compound; space group; theory; ΔEf [eV/atom]
AgCu4In3; P3m1, #156; r2SCAN meta-GGA; 0.21